Calculated properties

r2SCAN+rVV10 gives the band of the Si-O stretch of OH bonded to Si (the higher in wavenumber of 2 such; one mode per cell) at the reacting site before the step O-Hf(C5H5)(NMe2)2* → O-HfH(C5H5)(NMe2)* + MeN=CH2 (earlier: HfCp(NMe2)3 binds at O-H and loses NMe2 as HNMe2) on Q³ α-cristobalite SiO$_{2}$(101) surface (4.9 SiOH nm⁻²) (A$_{cell}$ = 1.6 nm²) (remark: such values missed their lab check in r2SCAN+rVV10) a band position (harmonic approximation) of 976 cm^-1 and an ω$_{harm}$ (D in place of H) of 966 cm^-1.
r2SCAN+rVV10 gives the band of the symmetric C-H stretch of CH3 bonded to C (one mode per cell) at the reacting site after the step ZnEt2 → ZnEt* + Et* on clean Mo(110) surface (A$_{cell}$ = 1.1 nm²) (remark: such values missed their lab check in r2SCAN+rVV10; the product may have lower forms) a band position (harmonic approximation) of 2964 cm^-1, an anharmonic wavenumber ν̃_anh (Morse approximation) of 2833 cm^-1 and an ω$_{harm}$ (D in place of H) of 2131 cm^-1.
PBEsol predicts that the band of the N-H stretch of hydrogen-bonded NH bonded to two Si (one mode per cell) at the reacting site after the step N-H* + SiMe3(NMe2) → N-SiMe3* + HNMe2 on β-Si3N4(10-10) with 4.5 NH2 and 4.5 NH per nm² (1.3 nm² cell) (remark: such values missed their lab check in r2SCAN+rVV10; the product may have lower forms) has a band position (harmonic approximation) of 3177 cm^-1.
rev-vdW-DF2 predicts that the band of the Si-O stretch of O bonded to Mo and Si (mixed with the Mo-O stretch of O bonded to Mo and Si; one mode per cell) at the reacting site before the step O-H* + O-MoO2Cl* → (O)2MoO2* + HCl (earlier: MoO2Cl2 binds at O-H and loses Cl as HCl) on Si(100)-(2×1), with one OH and one H on each dimer, and every OH on the same side of the row (1.2 nm² cell) has a band position (harmonic approximation) of 534 cm^-1.
rev-vdW-DF2 predicts that the band of the O-H stretch of hydrogen-bonded OH bonded to two Hf (the lower in wavenumber of 2 such; one mode per cell) at the reacting site after the step O-H* + Si2Cl6 → O-Si(SiCl3)Cl2* + HCl (SiCl3 = trichlorosilyl) on OH-covered monoclinic HfO$_{2}$(-111) (2.3 terminal OH nm⁻², 2.3 bridging OH nm⁻²) (A$_{cell}$ = 1.3 nm²) (remark: such values missed their lab check in r2SCAN+rVV10; the product may have lower forms) has a band position (harmonic approximation) of 3065 cm^-1.
PBEsol at r2SCAN's lattice predicts that a defect pair of a N atom occupying an As lattice site and a Ga-on-As antisite in GaAs (gallium(III) arsenide) (charge 0, Cs symmetry, local vibrational mode: the 3rd highest of 3) (remark: the ground state's spin is unsure; another spin is lower in r2SCAN) has a harmonic wavenumber for a supercell of 64 lattice sites with single-k-point sampling of 437 cm^-1.
rev-vdW-DF2 predicts that the band of the Al-O stretch of OH bonded to two Al (one mode per cell) at the reacting site after the step O-H* + O-SiMe2(NMe2)* → (O)2SiMe2* + HNMe2 (earlier: SiMe2(NMe2)2 binds at O-H and loses NMe2 as HNMe2) on hydroxylated α-Al2O3(0001), with 15.3 bridging OH per nm² (1.4 nm² cell) (remark: such values missed their lab check in r2SCAN+rVV10; the product may have lower forms; less sure, as it couples to atoms that were held) has a band position (harmonic approximation) of 647 cm^-1.
r2SCAN predicts that Sc on Al's site next to interstitial N in wurtzite AlN (space group P63mc) (charge -1, Cs symmetry, local vibrational mode: the highest of 2) has a harmonic wavenumber ν̃ of 1136 cm^-1, a localised-mode wavenumber in the harmonic approximation for ¹⁵N rather than ¹⁴N on the defect's N site of 1119 cm^-1 and a harmonic wavenumber ν̃ with one nitrogen-14 atom 1.48 Å from the defect's nitrogen replaced by nitrogen-15 of 1119 cm^-1.
PBEsol at r2SCAN's lattice gives a defect pair of a Si atom occupying a Zn lattice site and a Mg atom occupying a Zn lattice site in ZnO (zinc(II) oxide) (charge +2, Cs symmetry, local vibrational mode: the 3rd highest of 9 found about its light atoms) (remark: its lab check passed, but had no case like this; further local modes may be missing) a harmonic wavenumber ν̃ of 800 cm^-1.
PBEsol predicts that a defect pair of an interstitial F atom and Si on a lattice site in Ge (germanium) (at the measured lattice, charge -1, C3v symmetry, local vibrational mode: the highest of 2, mainly a stretch of Si-F) (remark: the cell may be too small; may depend on the cell's size and k-points) has a harmonic wavenumber ν̃ of 430 cm^-1.
PBEsol predicts that the band of the skeletal bend at C bonded to Co, Ir and O (mixed with the Ir-C stretch of C bonded to Co, Ir and O; skeletal bend at Co bonded to six C and three Ir; the highest in wavenumber of 3 such; one mode per cell) at the reacting site after the step CoCp(CO)2 → Co(C5H5)(CO)* + CO* on clean Ir(111) surface (A$_{cell}$ = 1.0 nm²) (remark: such values missed their lab check in r2SCAN+rVV10; the product may have lower forms) has a band position (harmonic approximation) of 523 cm^-1.
r2SCAN+rVV10 gives the band of the bend of OH bonded to two Zn (mixed with the bend of OH bonded to Ga and Zn; the higher in wavenumber of 2 such; 2 modes per cell) at the reacting site after the step O-H* + O-AlCl2* → (O)2AlCl* + HCl (earlier: AlCl3 monomer binds at O-H and loses Cl as HCl) on amorphous InGaZnO$_{4}$ with a surface OH density of 6.9 nm⁻² (A$_{cell}$ = 1.2 nm²) (remark: such values missed their lab check in r2SCAN+rVV10; one small patch, and a learned potential made the glass; other bonds also changed, which the equation doesn't show; the product may have lower forms) an intensity-weighted average harmonic wavenumber of 833 cm^-1 and an ω$_{harm}$ (D in place of H) of 627 cm^-1.
RPBE at r2SCAN's lattice gives a defect pair of a N atom occupying an O lattice site and a Mg atom occupying an Al lattice site in rhombohedral lanthanum aluminum oxide (space group R-3c, #167) (charge +2, C1 symmetry, local vibrational mode: the highest of 2 found about its light atoms) (remark: its lab check passed, but had no case like this) a harmonic wavenumber ν̃ of 886 cm^-1.
r2SCAN predicts that a defect pair of an As monovacancy and a C atom occupying an As lattice site in AlAs (aluminium arsenide) (charge +2, Cs symmetry, local vibrational mode: the 5th highest of 8, mostly of atoms other than the defect's C, in a phonon gap) (remark: its lab check passed, but had no case like this; the structure may be metastable in r2SCAN) has a harmonic wavenumber ν̃ of 288 cm^-1.